monoclinic CrAlSe3 [P2_1/m], 2D sheet, 2 layers thick by HISS → electron affinity 4.54 eV
triclinic KGeTe3(001) slab [P-1], thickness t = 19.6 Å by HSEsol+SOC → electron affinity 3.51 eV